Calculated properties

* tetragonal Os2SrP2 (I4/mmm): DFT-PBE ρ 9.31 g/cm^3, formation energy with respect to competing phases -57 meV/atom, cohesive energy 5.73 eV/atom, N(E_F) 0.39 per eV per atom
* Fe3VO6 (C2/c): r2SCAN+U E_form -1.87 eV/atom